Q: What does HSE06@PBE give for BGaN2 [P3m1, trigonal] (+0.8% isotropic strain within the (0001) plane)?
A: The calculated smallest direct gap is 4.475 eV.

Q: What does DFT (PBEsol) give for N2WZr [P-6, hexagonal]?
A: The volume is 11.6 Å³ per atom.